First-principles data

We ran HSE06 on the vacancy-Be pair (v_As–Be_Al) in B3 AlAs (in its lowest form at each charge) (remark: it may have changed its form; not checked against measurements) and found that its change in formation energy at -2% biaxial strain in the (001) plane in the most favourable orientation (charge 0) is -312 meV and its change in formation energy at -1% strain under uniaxial stress along [110] in the most favourable orientation (charge 0) is -104 meV.
When chlorine interstitial in the subsurface region of Ru(10-11) (1.5 Cl atoms/nm², most stable site 2.15 to 4.3 Å deep) is calculated with rev-vdW-DF2 (remark: metastable, as a structure with a displaced host atom lies over 1 eV lower), the largest displacement of a host atom is 0.40 Å and the strain energy of the host lattice is 3.37 eV.
When an O atom (bonded to 3 In at 2.11 to 2.15 Å) in amorphous In-Ga-Zn-O (In:Ga:Zn = 3:2:1) (defect-free, quenched sample 3) is calculated with r²SCAN with semicore states (remark: such values missed their lab check; a learned potential made the glass), the quadrupole coupling C_Q of ¹⁷O is 5.08 MHz.
We ran RPBE//rev-vdW-DF2 on the reaction N2H4* → NH2NH* + H* on Ir(111) precovered with 1.9 (EtCp) per nm² (1.61 nm² cell) (remark: any barrier to entering the layer is left out) and found that its energy of the transition state relative to the gas-phase reactant is 0.50 eV.
When interfacial diffusion of Ga at the Cu(111)/TaN(0001) coincidence interface with N-terminated WC-type TaN (matched at 4:3 surface cells, rotated by 30°, TaN strained by -0.6% and -0.6%) is calculated with RPBE (remark: the same calculation in r2SCAN missed its lab check; an idealized interface), the energy of the substitutional Ga above the most stable state of Ga there is 0.00 eV and the energy of the pair of substitutional Ga and a vacancy on Cu sites above the most stable state of Ga there is 0.13 eV.
When an ordered monolayer of the carboxylic acid C7H5F9O2 (R-COOH → RCOO* + H*, R = 1H,1H,2H,2H-perfluorohexyl, H* on a surface anion) on bare monoclinic HfO2(001) is calculated with optB88-vdW on rev-vdW-DF2 geometries (remark: not checked against measurements; the surface may rebuild to a lower form; a small difference, which magnifies errors; at one density or more, includes a rearrangement of the surface), the reaction energy per added molecule (on going from 1.90 to 2.53 per nm², negative if favourable) is -2.8 eV and the reaction energy per added molecule (on going from 2.53 to 3.79 per nm², negative if favourable) is -2.6 eV.
When the gas-phase reaction Ba(OMe)2 → Ba(OMe) + OMe is calculated with a collision-limit estimate on r²SCAN-D4//PBE0-D3(BJ) (remark: not checked against measurements), the log10 of an upper bound on the high-pressure rate constant in s⁻¹ (200 °C) is -24.0, the log10 of an upper bound on the high-pressure rate constant in s⁻¹ (300 °C) is -16.8 and the log10 of an upper bound on the high-pressure rate constant in s⁻¹ (400 °C) is -11.8.
When the reaction [TiO(C₄H₆O₆)(H₂O)₄]²⁺ ⇌ [Ti(C₄H₅O₆)(OH)₂(H₂O)₂]⁺ + H₂O + H⁺ in aqueous solution (ligand, in any protonation state: L-tartrate) is calculated with ωB97M-V/SMD//B3LYP-D4 with 12 explicit outer waters (remark: this method missed its lab check; the method's mean absolute error on like measurements is 1.6 log units), the pKa at 25 °C is -1.5 and the standard Gibbs energy of reaction at 25 °C is -8.4 kJ/mol.
We ran HSE06 on interstitial Pt in α-Al2O3 in R-3c (net spin 0 μB at charge +4 and 1 μB at charge +3) (remark: the same atoms are lower as another defect; an unsure charge correction; such barriers missed their lab check, and real ones can be far lower) and found that its Marcus capture barrier (electron capture at charge +4) is 2.45 eV, its classical capture barrier from the configuration-coordinate curves (hole capture at charge +3) is 0.03 eV and its Marcus capture barrier (hole capture at charge +3) is 0.02 eV.
We ran r²SCAN with semicore states on an O atom (bonded to 2 In, 1 Ga and 1 Zn at 1.98 to 2.23 Å) in amorphous In-Ga-Zn-O (In:Ga:Zn = 3:1:1) (defect-free, quenched sample 7) (remark: such values missed their lab check; a learned potential made the glass) and found that its quadrupole coupling C_Q of ¹⁷O is -3.51 MHz.
When the cleavage of the Sn–O bond by aqueous HF₂⁻ in the Sn(OH)₃-OSn(OH)₃ cluster model of SnO₂ (no further explicit waters, etchant at 1 mol/L, a path on which the metal first binds the new group) is calculated with LC-ωPBE-D3(BJ)/SMD//B3LYP-D4 (remark: this method missed its lab check; the change with temperature is unreliable; the metal has fewer neighbors than in many solids, so may react far more easily than its film; the metal may hold too few waters; with so few waters the barrier may be far off; ωB97M-V's barriers on metals are below measured ones; forms with a further bridge, which can be much lower, were left out), the log10 of the Eyring rate per bond in s⁻¹ (80 °C, 1 mol/L of etchant) is 5.5.
When a free-standing 0.23 nm thick (100) film of HfN in #225 (1 atomic layer, 300 K, current along [001]) is calculated with PBEsol on rescaled r²SCAN geometries (remark: not checked against measurements; functionals differ widely on its moments), the ballistic conductance per width is 4.14 G₀/nm, the ballistic conductance per cross-sectional area is 1.43 ×10¹⁵ S/m², the ratio to the bulk's ballistic conductance per area is 1.33 and the ratio to the bulk's conductivity (at the same constant relaxation time) is 0.672.
When the etch reaction SrF2(s) + iPrOH(g) → SrF(OiPr)(g) + HF(g) of SrF₂ bulk phase in Fm-3m is calculated with r²SCAN+rVV10, the overall reaction energy per atom removed is 5.34 eV.
We ran r²SCAN on the vacancy-Ni pair (v_Ta–Ni_Ta) in WC-type NTa (in the lowest form on its migration path) (remark: a rival form or path lies close; not checked against measurements) and found that its relaxation volume is -4.1 Å³.
We ran collision-limit rate theory on ωB97M-V//ωB97X-D3(BJ) on the gas-phase reaction TiHBr₃ + H₂ → TiH₂Br₂ + HBr (remark: this method missed its lab check on rates; no saddle was found, and the real rate may be far lower) and found that its log10 of an upper bound on the reaction probability per collision (100 °C, high-pressure limit) is -23.5, its log10 of an upper bound on the reaction probability per collision (200 °C, high-pressure limit) is -18.3, its log10 of an upper bound on the reaction probability per collision (300 °C, high-pressure limit) is -14.9 and its log10 of an upper bound on the reaction probability per collision (400 °C, high-pressure limit) is -12.5.
We ran PBE0-D3(BJ)//ωB97X-D3(BJ) on the gas-phase dissociative ionization e⁻ + Co(NH2)(cod) → Co(cod)⁺ + NH2 + 2 e⁻ (cod: 1,5-cyclooctadiene) (remark: not checked against measurements) and found that its thermochemical threshold energy at 0 K is 8.46 eV.
We ran ωB97M-V/SMD//B3LYP-D4 on the third intermediate in the aqueous cleavage of the Sc-O bond of Sc(OH)2(H2O)-OSi(OH)3 (a cluster model of a silicate of Sc) by H2O2 (keeping its O-O bond) (3 further explicit waters, etchant at 1 mol/L, a path on which the metal first binds the new group; at this point: with the bond whole and a new group other than water on the metal) and found that its Sc-O Wiberg bond order (bond to the leaving group) is 0.25, its intrinsic atomic orbital charge on the central Sc is 1.34 e and its intrinsic atomic orbital charge on the leaving O is -0.86 e.
When C diffusion along the coincident-site Cu(111)/Si₃N₄(0001) heterointerface (β-Si₃N₄) (matched at 9:1 surface cells, rotated by 0°, Si3N4 strained by -0.3% and -0.3%) is calculated with RPBE (remark: the same calculation in r2SCAN missed its lab check; an idealized interface), the migration barrier of the interstitial C (along [-101]) is 1.52 eV and the migration barrier of the interstitial C (along [1-21]) is 1.52 eV.
We ran r²SCAN+rVV10 on the reaction C=C + HCl → C(Cl)-CH of one molecule with one C=C bond in hydrogenated amorphous carbon (a-C:H) with 36% H (modelled as C96H54) (at one 1.34 Å bond picked for a low transition state, with the attacked C bonded to 3 C, and the double bond's other C to 1 H and 2 C at angles of 119° and 126° to the bond) (remark: this method missed its lab check on reaction energies; the glass is a bond-switching model) and found that its free energy of reaction (each gas at 1 bar, 25 °C) is 0.05 eV, its free energy of reaction (each gas at 1 bar, 400 °C) is 0.67 eV and its free energy of reaction (each gas at 1 bar, 900 °C) is 1.48 eV.
When an uncharged 180° domain wall in the SnS-prototype PbGeSe₂ monolayer with germanium and selenium above and lead and selenium below (started between two rows, two walls per 10 cells) is calculated with r²SCAN+rVV10 (remark: not checked against measurements; the wall may be at a saddle, and functionals differ widely), the wall energy (negative if stripes are preferred) is 62.48 meV/Å, the wall width (from the steepest gradient between rows) is 3.8 Å and the peak polar displacement between the walls as a share of the uniform layer's is 1.07.
When a Pt-for-In substitution in ZB InP (net spin 3 μB at charge 0 and 2 μB at charge -1) is calculated with r²SCAN + one-dimensional multiphonon theory with HSE06 coupling (remark: the spin is unsure; from an extrapolated curve; such values missed their lab check badly, and real capture can be far faster), the direct multiphonon capture cross-section at 300 K (electron capture at charge 0) is 4.2e-17 cm².
We ran RPBE ΔSCF on r²SCAN+rVV10 geometries on an F atom (bonded to Si; one of 3 alike) of intact adsorbed SiF3 on bare Cu(111) (coverage 1.14 per nm²) (remark: its lab check passed, but had no case like this) and found that its core-level F 1s binding energy (from the Fermi level, calibrated to one measured line) is 685.47 eV.
We ran r²SCAN+rVV10 on a C atom (in C3H10NOSn; bonded to 3 H and N; one of 2 alike) of the adsorbed product of the step O-SnMe(NMe2)2* + H2O → O-SnMe(NMe2)(OH)* + HNMe2 (earlier: SnMe(NMe2)3 binds at O-H and loses NMe2 as HNMe2) on amorphous InGaZnO₄ surface with OH at an areal density of 6.9 nm⁻² (coverage 0.86 per nm²) (remark: one small patch, and a learned potential made the glass; the surface is metastable, as it has a lower form; the product may have lower forms) and found that its shortest bond length C-H is 1.09 Å, its longest bond length C-H is 1.10 Å, its bond length C-N is 1.48 Å and its height above the adsorbate-free surface's top heavy atom is 1.1 Å.
When the reaction Al(EtCp)Cl2* → Al(EtCp)Cl* + Cl* on Al/Co-terminated CoAl(110) is calculated with optB88-vdW//rev-vdW-DF2 (remark: the same calculation in rev-vdW-DF2 missed its lab check; an adsorbate's ring lies on the surface, and has nearly left its metal), the activation barrier from the adsorbed reactant is 0.11 eV.